Simulation summary

a mean-field microkinetic model on rev-vdW-DF2 (worse than guessing on published processes) gives thermal ALD of IrSi on Si-terminated IrSi(011) (axes b < a < c) from Ir(EtCp)(cod), then SiH4 (doses: 10 Pa for 2 s then 100 Pa for 10 s, with 5 s purges, cod: 1,5-cyclooctadiene) (remark: this model missed its lab check; growth from the precursor alone may be false; the model has no sink for the precursor's carbon, so any that stays limits growth; no growth of IrSi, with solid SiC favoured; that may be false, as this functional puts deposition too far uphill) a net Ir GPC at 400 °C of 0.00 atoms/nm² and a net Si GPC at 400 °C of 0.00 atoms/nm².
a mean-field microkinetic model on optB88-vdW//rev-vdW-DF2 (worse than guessing on published processes) gives thermal ALD of iridium on the Ir(111) surface by sequential pulsing of (methylcyclopentadienyl)(1,5-cyclooctadiene)iridium(I) and H2O2 (doses: 10 Pa for 2 s then 100 Pa for 10 s, with 5 s purges, cod: 1,5-cyclooctadiene) (remark: this model missed its lab check; the model has no sink for the precursor's carbon, so any that stays limits growth; self-limited growth) a net Ir GPC at 300 °C of 0.65 atoms/nm².